DFT results

r2SCAN+rVV10 gives wurtzite AlN with Li on 2.08% of the cation sites and Hf on 4.17% of the cation sites (stress-free, one quasi-random Al45Hf2LiN48 cell, single domain) (remark: this method missed its lab check) a piezoelectric strain coefficient d33 of 6.8 pm/V, a piezoelectric strain coefficient d31 of -2.7 pm/V, a piezoelectric strain coefficient d15 of -2.7 pm/V and an effective thin-film piezoelectric constant d33,f, clamped in plane, along c of 5.05 pm/V.
HSE06 on r2SCAN geometries predicts that an O atom (bonded to 3 Ga; to 4 Ga without the defect; 3.52 Å from the defect) at interstitial H (charge -1; as a hydroxyl; nearest metals Ga at 2.0 Å, Ga at 2.5 Å, Ga at 2.5 Å, Ga at 3.1 Å and Ga at 3.7 Å) in a-Ga2O3 (remark: such values missed their lab check; a learned potential made the glass; metals trap two of the electrons, and in HSE06 such forms are almost never as stable as charge +1) has a C_Q(¹⁷O) of 3.97 MHz.
PBEsol (partly with r2SCAN force constants) + T-matrix and Boltzmann transport gives Be replacing Ge in zinc-blende GeSi (ordered model, charge -2, no free-carrier scattering, 1e20 defects/cm³) (remark: the same calculation in r2SCAN missed its lab check on dopants that give free carriers; from a small supercell, whose images affect the defect strongly; the real, disordered material conducts heat much less well) a phonon thermal conductivity at 200 K of 99.1 W/(m K), a phonon thermal conductivity at 400 K of 53.8 W/(m K) and a phonon thermal conductivity at 600 K of 37.0 W/(m K).
r²SCAN predicts that In replacing Al in alpha-aluminium trifluoride has a number of unpaired electrons in the 0 charge state of 0.0, a number of unpaired electrons in the -1 charge state of 1, a number of unpaired electrons in the -2 charge state of 0.0 and a local magnetic moment on the In atom in charge state -1, within its PAW sphere of 0.47 Bohr magnetons.
LAK on r2SCAN geometries predicts that an In atom (bonded to 6 O; 3.64 Å from the defect) at interstitial H (charge -1; as H on metal; nearest metals In at 1.8 Å, Zn at 1.8 Å, In at 3.0 Å, Zn at 3.1 Å and Zn at 3.2 Å) in a-InGaZnO (In:Ga:Zn = 2:1:2) (remark: such values missed their lab check, which had only other elements; a learned potential made the glass; usually not the lowest form at this charge) has a ¹¹⁵In quadrupolar coupling constant C_Q of 184 MHz.
RPBE//r2SCAN+rVV10 gives the reaction C6H13S* + H2 → HexSH + H* at a full inhibitor layer of hexanethiol (bound by HexSH → C6H13S* + ½ H2; 5.7 per nm²) on clean ruthenium (0001) surface (1.57 nm² cell) (remark: r2SCAN+rVV10 missed its lab check on layers' densities and losses; a higher saddle may lie on the way; a lower path may exist) a saddle-point energy relative to the isolated reactants of 1.29 eV and a largest barrier from a minimum on the path itself of 0.74 eV.
PBEsol predicts that a cluster of 3 Au atoms on adsorbate-free tetragonal W2N(001) isostructural with β-Mo2N (lowest flat-lying form) (remark: the surface is metastable, as it has a lower form; the flat form isn't level) has a smallest Au-Au separation within the cluster of 2.59 Å, a nearest-neighbor distance to a surface W atom of 2.64 Å, a sum of the Bader charges of the cluster atoms of -1.36 e, a cluster-projected net spin moment, Hirshfeld scheme of 0.0 Bohr magnetons and an adhesion energy relative to the free cluster frozen in its supported geometry (positive = bound) of 7.89 eV.
PBEsol predicts that K replacing Ga in ZB gallium monoarsenide (charge -2, K relaxed off the site) (remark: from a small supercell, whose images affect the defect strongly; rough, as an atom is too loosely held to be harmonic) has a K–As stretching force constant for the nearest As among the neighbors of K and of its initial site of 4.1 eV/Å² and a k_stretch(K–As) for the 2nd–4th closest As to K among those adjacent to it or to its initial site of 3.4 eV/Å².
r2SCAN on r2SCAN+rVV10 geometries gives a free-standing (100) slab of polar orthorhombic (Pca21) Hf0.5Zr0.5O2 with 4 cation layers (polar axis c, Hf and Zr in alternate planes, with 2 H2O taken up on each face per 26 Å² cell) (remark: not checked against measurements) an energy measured from the monoclinic (P21/c) bulk and a reservoir of free H2O at 0 K of 18.0 meV per cation and an E(parent bulk) − E(monoclinic P21/c bulk) of 54.6 meV per cation.
ωB97M-V//ωB97X-D3(BJ) predicts that the dissociation of gaseous SiCl3(O2CH) into SiCl3 and O2CH (remark: not checked against measurements) has an energy required to break the bond at T = 0 K of 5.12 eV.
PBE0-D3(BJ)/SMD//B3LYP-D4 gives the aqueous cleavage of the Al-N bond of [Al(OH)3-NH2]⁻ (a cluster model of AlN in an alkali) by acid hydrolysis with H3O⁺ (3 further explicit waters, etchant at 1 mol/L, hydrolysis) (remark: this method missed its lab check; the change with temperature is unreliable; the metal has fewer neighbors than in many solids, so may react far more easily than its film; the metal may hold too few waters; ωB97M-V's barriers on metals are below measured ones) a base-10 logarithm of the per-bond Eyring rate in s⁻¹ at 80 °C and an etchant concentration of 1 mol L⁻¹ of 9.1 and a base-10 logarithm of the per-bond Eyring rate in s⁻¹ at 160 °C and an etchant concentration of 1 mol L⁻¹ of 10.0.
r2SCAN+rVV10 predicts that AlEt3 adsorbed on α-quartz SiO2(0001) with 9.7 geminal silanols per nm² (coverage 0.70 per nm², intact) (remark: this method missed its lab check; counts from the monomer, though the vapour can be largely dimers) has an adsorption energy E_ads (negative = exothermic) of -1.23 eV.
r²SCAN gives a pair made of a Si substitutional and a N substitutional in cubic carbon (Fd-3m, no. 227) (in its lowest form at each charge) a lowest principal value of the defect elastic dipole, q = -1, Fermi energy at the valence-band maximum (expansion positive) of 8.4 eV, an elastic dipole P_mid (intermediate eigenvalue, positive for outward expansion of the crystal), charge -1, EF = VBM of 24.6 eV and a largest elastic dipole eigenvalue at charge -1, Fermi energy at the valence-band maximum (positive if the lattice expands) of 57.5 eV.
r2SCAN+rVV10 predicts that Ce-doped polar orthorhombic Hf0.5Zr0.5O2 (Pca2₁) with Ce on 18.8% of cation sites (stress-free, one quasi-random Hf13Zr13Ce6O64 cell, uniform polarization reversal with oxygen crossing the cation planes, through Pbcm) has a V/N_cation at the transition state of 34.22 Å³ and a calculated Eg (at the transition state) of 2.14 eV.
r2SCAN+rVV10 with PBEsol's Born charges and ε∞ gives TiO2 in its rutile form (stress-free, space group P42/mnm, the ideal rutile cell's axes a ≤ b, single domain at 0 K and fixed strain) (remark: this method missed its lab check; functionals disagree over twofold along one direction; undoped rutile TiO2 comes out much too soft) an a-axis static dielectric constant of 271, a static permittivity in the b direction of 271 and a zero-frequency relative permittivity for E ∥ c of 440.
CCSD(T)//ωB97X-D3(BJ) predicts that dissociative electron attachment to gas-phase Mo(O2CH)2 producing Mo(O2CH)⁻ and O2CH (remark: not checked against measurements; a ground state's spin is unsure) has a reaction threshold energy from thermochemistry at 0 K of 4.59 eV.
LC-ωPBE-D3(BJ)/SMD//B3LYP-D4 with no outer waters gives the formation of [Cu(C3H6NO2)(H2O)4]⁺ from [Cu(H2O)6]²⁺ and C3H6NO2⁻ with release of 2 H2O in aqueous solution (ligand, in any protonation state: L-alaninate) (remark: the same calculation in ωB97M-V/SMD missed its lab check; the method's mean absolute error on like measurements is 8.8 log units) a log10 of the complex formation constant at 25 °C of 21.6.
DD-r2SCAN predicts that interstitial N in 4H-SiC (P63mc) (in its lowest form at each charge) (remark: not checked against measurements) has a ΔV_rel (q = +1, EF = EV) of 10.3 Å³, a relaxation volume of the defect with charge +1, electron chemical potential at the CBM of 10.8 Å³, a change in formation energy per unit tensile biaxial strain in the (001) plane for charge state +1 with the Fermi level at the valence band maximum of -327 meV/%, a minimum ∂E_form/∂ε over orientations, uniaxial tension along [100] with lateral relaxation, charge state +1, Fermi level at Ev of -176 meV/% and a max. dE_f/dε over orientations (uniaxial stress ∥ [100], tensile ε > 0, q = +1, EF = E_VBM) of -39 meV/%.
PBEsol gives wurtzite Al0.75Sc0.25N in which Mg replaces 4.17% of the cations and O replaces 4.17% of the anions (stress-free, one quasi-random Al34Sc12Mg2N46O2 cell) (remark: the same calculation in HSE06 missed its lab check) a calculated Eg (counting any defect levels) of 3.12 eV.
r2SCAN on r2SCAN+rVV10 geometries gives a surface O atom (bonded to H, and to Cl of the adsorbate; donating an H bond to O; 1.2 Å above the adsorbate-free surface's top heavy atom) beside reacted Cl2 (split into Cl (on Zr) and ClHO (with OH from the slab, on Zr)) on hydroxylated monoclinic ZrO2(-111), with 4.5 bridging OH per nm² (coverage 0.75 per nm²) (remark: other products may be lower) a ground-state Bader charge of O of -0.90 e.
PBEsol predicts that rutile-type TiO2 with 1 substitutional Zn on the Ti sublattice and 1 vacancy on the O sublattice per 12-formula-unit cell (lowest arrangement found, stress-free, space group Pm, the ideal rutile cell's axes a ≤ b) (remark: not checked against measurements; the cell is polar, so this may be a frozen ferroelectric's response; undoped rutile TiO2 comes out much too soft; includes local shifts around the defects) has an ionic contribution to the polarization based on formal charges of 14.3 μC cm⁻².
PBE0-D3(BJ)//ωB97X-D3(BJ) predicts that the gas-phase dissociative electron attachment e⁻ + Hacac → CH3CCHC(O)CH3⁻ + OH (parent molecule: acetylacetone (enol)) (remark: not checked against measurements) has a reaction threshold energy from thermochemistry at 0 K of 3.80 eV.
HSE06 on r2SCAN geometries gives an O atom (bonded to 1 In, 1 Ga and 2 Zn at 1.84 to 2.33 Å) in a-InGaZnO4 (defect-free, quenched sample 2) (remark: such values missed their lab check; a learned potential made the glass) a C_Q(¹⁷O) of -2.90 MHz.
BEEF-vdW on rescaled rev-vdW-DF2 geometries predicts that O in place of one Si atom in the top plane of the Mo/Si-terminated tetragonal MoSi2(110) surface (O relaxes off the site) (remark: the same calculation in rev-vdW-DF2 missed its lab check on pure metals) has a substitutional formation energy E_f (μ_O from gaseous H2O minus H2, μ_Si from bulk solid Si) of 0.05 eV and an energy of the impurity at this site relative to the same kind of site 4.5 Å deep (negative means more stable here) of -3.76 eV.